Compound	Functional	Remark	Rate per path of hopping in the easiest direction (25 °C) [s⁻¹]	Rate per path of hopping in the easiest direction (100 °C) [s⁻¹]	Rate per path of hopping in the easiest direction (250 °C) [s⁻¹]	Rate per path of hopping in the easiest direction (400 °C) [s⁻¹]
a single Pt adatom on Ir(111) under 1.5% of biaxial tension	transition-state theory on RPBE with r2SCAN+rVV10's prefactor	not checked against measurements	1.9e+08	1.2e+09	9.2e+09	2.9e+10
a single Ag adatom on monolayer MoSe2	transition-state theory on HSE06//r2SCAN+rVV10 with r2SCAN+rVV10's prefactor	the same calculation in r2SCAN+rVV10 missed its lab check on barriers; only a scale, as the barrier is under 3 kT	1.1e+11	1.7e+11	2.8e+11	3.7e+11